Calculated properties

r2SCAN+rVV10 run on S4SnTe (P2/m, No. 10) finished: volume = 24 Å³/atom
r2SCAN run on AgCrS4Ti (P2, No. 3) finished: distance to the next valence band of its spin = 0.17 eV
r2SCAN run on ordered Mg2In2.5Al0.5 (P4/m, No. 83) finished: field gradient Vzz (Mg) = 0.20 ×10²¹ V/m², field gradient's asymmetry (Mg) = 0.83, quadrupole coupling size (Mg) = 0.962 MHz, highest NQR line (Mg) = 0.262 MHz, field gradient Vzz (Al) = -0.76 ×10²¹ V/m², field gradient's asymmetry (Al) = 0.00
r2SCAN+rVV10 run on Br6PaSr (C2/c, No. 15) finished: sizes of spin moments (with spin-orbit coupling, Pa) = 0.89 μB, net spin moment (with spin-orbit coupling) = 0.93 μB per formula unit
r2SCAN run on La2RhAg (P21/m) finished: absorption of a small sphere in water (400 to 700 nm) = 17 μm²/μm³, absorption of a small sphere in water (700 to 1350 nm) = 7.1 μm²/μm³
r2SCAN+U run on CuMnO6Ta (P42nm, No. 102) finished: mean Bader basin volume (Cu) = 7.7 Å³, mean Bader basin volume (Mn) = 6.6 Å³, mean Bader basin volume (Ta) = 8.9 Å³, mean Bader basin volume (O) = 11.5 Å³
r2SCAN run on Fe4Ta (I4/m, No. 87) finished: plasma frequency = 4.73 eV, rms Fermi velocity = 4.38 ×10⁵ m/s, resistivity times mean free path = 10.4 ×10⁻¹⁶ Ω m², lowest plasma frequency = 4.73 eV, highest plasma frequency = 4.74 eV, resistivity times mean free path along best axis = 9.82 ×10⁻¹⁶ Ω m²
HSE06 run on CoEu2O2S2Zn (P3m1, No. 156) finished: theoretical least direct gap = 0.75 eV